Calculated properties

- Cs<sub>2</sub>AgYCl<sub>6</sub> in Fm-3m, biaxially strained by +2% in the (001) plane, cell otherwise fixed: MS2 calculated minimum direct band gap 4.463 eV